NaGaIn2I6 (space group R-3) by HSE => theoretical E$_{g}$ (direct) 1.513 eV, hole effective mass m$_{h}$* harmonically averaged over directions 1.921 mₑ
InAl2As3 (space group Imm2), -3.6% biaxial strain in the (001) plane, other dimensions held by HSE12 => theoretical E$_{g}$ (direct) 2.263 eV
ordered AuIn$_{0.5}$Al$_{0.5}$SSe (space group C2), -2% biaxial strain in the (010) plane by r²SCAN => lowest optical-branch frequency at the BZ center (negative for an imaginary mode) 19.86 cm⁻¹, orientationally averaged electronic relative permittivity ε$_{r}$,∞ 6.932, direction-averaged n(0) 2.633
ordered CsBr$_{0.75}$I$_{0.25}$ (space group Cmmm) by GGA-PBEsol => lowest optical-branch frequency at the BZ center (negative for an imaginary mode) 22.70 cm⁻¹, orientationally averaged electronic relative permittivity ε$_{r}$,∞ 2.716, direction-averaged n(0) 1.648